{"compound": "tantalum niobium nickel phosphide TaNb4Ni4P4", "space_group": "No. 87", "method": "r2SCAN", "ρλ along the worst axis [×10⁻¹⁶ Ω m²]": 25.7}
{"compound": "intermetallic Y2Zn2Sn", "space_group": "No. 65", "method": "r2SCAN", "ρλ along the worst axis [×10⁻¹⁶ Ω m²]": 24.6}
{"compound": "intermetallic ScFe4Zn8", "space_group": "No. 139", "method": "r2SCAN", "ρλ along the worst axis [×10⁻¹⁶ Ω m²]": 18.8}
{"compound": "intermetallic BaAg2Al5", "space_group": "No. 71", "method": "r2SCAN", "ρλ along the worst axis [×10⁻¹⁶ Ω m²]": 24.9}
{"compound": "titanium carbide Ti3C2", "space_group": "No. 12", "method": "r2SCAN", "ρλ along the worst axis [×10⁻¹⁶ Ω m²]": 22.9}
{"compound": "uranium cobalt germanide U2Co3Ge", "space_group": "No. 194", "method": "r2SCAN", "ρλ along the worst axis [×10⁻¹⁶ Ω m²]": 23.4}
{"compound": "Pd2Cu5Al", "space_group": "Pbam", "method": "r2SCAN", "ρλ along the worst axis [×10⁻¹⁶ Ω m²]": 16.2}
{"compound": "barium magnesium ruthenium phosphide BaMgRuP", "space_group": "No. 129", "method": "r2SCAN+rVV10", "ρλ along the worst axis [×10⁻¹⁶ Ω m²]": 126}
{"compound": "intermetallic MgAg3Au4", "space_group": "No. 139", "method": "r2SCAN", "ρλ along the worst axis [×10⁻¹⁶ Ω m²]": 11.0}
{"compound": "cerium rhodium silicide CeRh6Si4", "space_group": "No. 187", "method": "r2SCAN", "ρλ along the worst axis [×10⁻¹⁶ Ω m²]": 26.0}
{"compound": "intermetallic Mg3Cu2Al7", "space_group": "No. 166", "method": "r2SCAN", "ρλ along the worst axis [×10⁻¹⁶ Ω m²]": 26.9}
{"compound": "intermetallic SrRuGa3", "space_group": "No. 12", "method": "r2SCAN", "ρλ along the worst axis [×10⁻¹⁶ Ω m²]": 416}